DFT results

HSE06 predicts that BeH(BH4) in #20 has a computed band gap of 5.74 eV.